Computed values

[DFT (PBEsol)] KZrF5 (Immm), (001) surface, 9.1 Å film: ionisation energy = 9.48 eV
[hybrid DFT (HSE06)] orthorhombic ScInZnSe3 (Cmcm, orthorhombic), (110) surface, 11.2 Å film: calculated band gap Eg = 2.38 eV
[PBEsol+DMFT] LiLa2RuO6 (C2/m) (remark: not the ground state): largest local d moment surviving at long times in the paramagnet = 2.309 μB, highest instantaneous on-site magnetic moment of the d electrons = 2.635 μB
[DFT (r2SCAN)] BaSrTe2 (R3m), (11-20) surface, 4.7 Å film: γ_surf = 0.47 J m-2
[DFT-LDA] triclinic RbSnCl2I (P-1, triclinic), (110) surface, 18.4 Å film: EA = 3.65 eV
[DFT (PBEsol)] Sc4AsS3 (I4/mmm): stiffness matrix element C33 = 251.7 GPa, stiffness matrix element C44 = 38.52 GPa, Voigt-Reuss-Hill Poisson ratio ν_VRH = 0.261, isotropic aggregate VP = 6.698 km s⁻¹, transverse acoustic velocity vT in polycrystalline form = 3.808 km s⁻¹, Debye characteristic temperature from elastic data = 482.9 K
[r2SCAN+SOC] orthorhombic Rb2PtTe2 (Immm, orthorhombic), (100) surface, 10.0 Å film: calculated band gap Eg = 0.00 eV
[r2SCAN+rVV10] 1T-Ta2CS2 (P-3m1, trigonal), nanosheet, 3 layers: energy of cleavage = 0.38 J m-2